Calculated properties

An Al-site vacancy adjacent to an interstitial N atom (V$_{\mathrm{Al}}$–N$_{\mathrm{i}}$) in AuAl (#11) (vacancy on the 2e Al site whose nearest neighbor is Au at 2.59 Å, in a hole beside the vacant site, cell with β = 92°) was studied in RPBE + defect scattering theory (remark: not checked against measurements; only metastable, as the same atoms are lower as a pair), where its residual resistivity in the dilute limit (averaged over directions) equals 32.5 μΩ cm per at.%.
Within r2SCAN+rVV10, the band of the O-H stretch of OH bonded to Ga and In (one mode per cell) at the reacting site after the step O-H* + O-SiH2(NHtBu)* → (O)2SiH2* + tBuNH2 (earlier: SiH2(NHtBu)2 binds at O-H and loses NHtBu as tBuNH2) on amorphous InGaZnO$_{4}$ surface with 6.9 OH groups per nm² (lateral cell size 1.2 nm²) (remark: one small patch, and a learned potential made the glass; the product may have lower forms) is found to have a mean length of the stretching bonds of 0.965 Å and a Cartesian force constant between the bond's two atoms (along the bond) of 48.8 eV/Å².
Within r2SCAN+rVV10//rev-vdW-DF2, the reaction CH3OH* → CH2OH* + H* on Ru(0001) precovered with 11.8 O per nm² (1.02 nm² cell) (remark: the same calculation in rev-vdW-DF2 missed its lab check on clean surfaces' barriers; the barrier may be too high, as the path starts above the reactants' lowest state) is found to have an activation barrier from the adsorbed reactant of 1.36 eV, a reverse activation barrier from the separately adsorbed products of 0.63 eV, an energy of the transition state relative to the gas-phase reactant of 0.40 eV and an energy of the transition state less that on the clean surface, both relative to the gas of 0.67 eV.
P diffusion along the Σ3 (112)[1-10] symmetric tilt grain boundary in bcc Mo was studied in DFT-r2SCAN (remark: this method missed its lab check), where its migration barrier of the pair of substitutional P and a vacancy on Mo sites (along [1-10]) equals 1.62 eV, its migration barrier of the pair of substitutional P and a vacancy on Mo sites (along [11-1]) equals 1.54 eV, its migration barrier of the P interstitial or interstitialcy (along [1-10]) equals 1.29 eV and its migration barrier of the P interstitial or interstitialcy (along [11-1]) equals 1.56 eV.
An O atom (bonded to 1 Ga and 3 Zn; 3.28 Å from the defect) at interstitial H (charge -1; as H on metal; nearest metals Zn at 1.7 Å, In at 2.0 Å, Zn at 2.8 Å, In at 3.3 Å and Zn at 3.4 Å) in amorphous oxide with a metal composition of In:Ga:Zn = 1:1:4 was studied in HSE06 on r2SCAN geometries (remark: such values missed their lab check; a learned potential made the glass; usually not the lowest form at this charge), where its quadrupole coupling C_Q of ¹⁷O equals -2.82 MHz.
An O atom (bonded to 4 Zn; 2.58 Å from the defect) at an O vacancy (charge +2; the missing O was bonded to 1 Ga and 3 Zn; nearest metals Zn at 2.2 Å, Zn at 2.4 Å, Zn at 2.8 Å, Ga at 2.9 Å and Ga at 3.1 Å) in amorphous Ga-Zn-O with Ga:Zn = 1:5 was studied in HSE06 on r2SCAN geometries (remark: such values missed their lab check; a learned potential made the glass; includes a lasting rearrangement of the glass), where its quadrupole coupling C_Q of ¹⁷O equals -2.72 MHz.
Within rev-vdW-DF2//r2SCAN+rVV10, the etch step (*O)3Si(OCH3) + HF(g) + NH3(g) → (*O)3SiF + CH3OH(g) + NH3(g) (HF replacing OCH3, with NH3 as the proton's relay) on α-cristobalite SiO2(101) with 4.9 OCH3 per nm² (1.63 nm² cell) (remark: r2SCAN+rVV10 missed its lab check on barriers; the saddle covers only part of the step) is found to have an activation barrier (from the adsorbed state) of 0.47 eV, a transition-state energy (relative to the separated reactants) of -0.59 eV, a reverse barrier (from the adsorbed products) of 0.42 eV and an overall barrier (largest rise from any state to a later one, desorption included) of 0.83 eV.
neutral In–Sb bond hydrolysis in In(OH)$_{2}$(H$_{2}$O)–SbH$_{2}$ (InSb cluster model) in water (3 further explicit waters, in pure water, an alternative to the lowest path found, hydrolysis) was studied in LC-ωPBE-D3(BJ)/SMD//B3LYP-D4 (remark: this method missed its lab check; rough, as a constrained structure stands in for a saddle; the metal has fewer neighbors than in many solids, so may react far more easily than its film; the metal may hold too few waters; ωB97M-V's barriers on metals are below measured ones), where its Gibbs energy barrier at 25 °C (largest rise from the reactants or any minimum reached first) equals 109.6 kJ/mol.
Within DD-r2SCAN, Zn on Y's site in cubic Y2O3 (Ia-3) (on the Y site with 6 O neighbours at a mean 2.28 Å, net spin 1 μB at charge -2 and 0 μB at charge -3) (remark: it has rearranged away from the named sites; one charge is never the lowest (negative U); the host also self-traps holes; such values missed their lab check) is found to have a vertical emission energy if radiative (hole capture at charge -3) of 4.46 eV.
An O atom (bonded to H and O; donating an H bond to O) of intact adsorbed H2O2 on clean anatase TiO$_{2}$(101) (adsorbed at an areal density of 0.86/nm²) was studied in HSE06 ΔSCF on r2SCAN+rVV10 geometries (remark: less sure, as electrons probably drifted into a level that the hole pulls down), where its core-level O 1s binding energy (from the vacuum level of the adsorbate-free surface, calibrated to one measured line) equals 539.24 eV and its core-level O 1s binding-energy shift (relative to the substrate's own line) equals 3.60 eV.
the second transition state in the aqueous cleavage of the Si-O bond of Si(CF3)(OH)2-OSiH3 (a cluster model of a low-k film or a silane's monolayer) by HF (3 further explicit waters, etchant at 1 mol/L, associative path; at this point: H transfer) was studied in B3LYP-D4/C-PCM, where its Si-O distance (bond to the leaving group) equals 1.840 Å and its magnitude of the imaginary frequency equals 419 cm-1.
Within DD-r2SCAN, a Si-site vacancy adjacent to vanadium on the Si site in 4H-carborundum (first defect on the hexagonal (h) and second on the cubic (k) Si site, net magnetic moment 1 μB when the charge is 0 and 2 μB when it is -1) (remark: the same atoms are lower as another defect; the spin is unsure; may be a broken-symmetry spin state; such values missed their lab check) is found to have a vertical emission energy if radiative (electron capture at charge 0) of 1.46 eV, a vertical photoionization energy (electron release from charge -1) of 2.00 eV, a vertical emission energy if radiative (hole capture at charge -1) of 1.51 eV and a vertical photoionization energy (hole release from charge 0) of 2.04 eV.